Calculated properties

* amorphous InGaZnO4 of low density (5.53 g/cm³), O atom (bonded to 2 In and 2 Ga; 3.42 Å from the defect) at an O vacancy holding one H (charge -1; as H on metal; the missing O was bonded to 2 In and 1 Ga; nearest metals In at 1.4 Å, In at 2.1 Å, Ga at 2.7 Å, Ga at 3.2 Å and Zn at 3.2 Å): r²SCAN (remark: such values missed their lab check; a learned potential made the glass; it may ionize in a larger cell; metals trap two of the electrons, and in HSE06 such forms are almost never as stable as charge +1) C_Q (e²qQ/h) of ¹⁷O -3.10 MHz, EFG asymmetry parameter η 0.85
* diamond-cubic Ge (Fd-3m), Na on Ge's site: DD-RSH-CAM (remark: this charge state isn't settled) d_min(Na–Ge), q = -1 2.70 Å, off-center distance of the Na dopant, charge state -1 1.34 Å, d_min(Na–Ge), q = -2 2.72 Å, off-center distance of the Na dopant, charge state -2 1.27 Å, d_min(Na–Ge), q = -3 2.71 Å, off-center distance of the Na dopant, charge state -3 1.29 Å